First-principles data

## oxygen vacancy near the a-SiO2/a-InGaZnO4 interface (model 2), d = 4.4 Å from interface 2 into a-InGaZnO4, first shell 1 Ga / 1 In / 1 Zn
HISS results
remark: one site in one model; one charge is only metastable; the defect moves or rebonds away from this site; a nearby site is lower; a lower state of another sort isn't counted; not converged with the cell's size; a lower structure may be missing; the same calculation in HSE06 missed its lab check
+2/+1 trap level above the valence band edge of amorphous InGaZnO4: 5.06 eV

## O vacancy with 2 neighboring O replaced by 2 N, near the a-Al2O3/a-InGaZnO4 interface, 0.4 Å deep in a-Al2O3, measured from interface 2
TASK results
remark: one site in one model; a metastable level in HSE06; the defect moves or rebonds away from this site; includes a wider rearrangement of the stack; the same calculation in HSE06 missed its lab check
+1/0 trap level above the valence band edge of amorphous InGaZnO4: 1.81 eV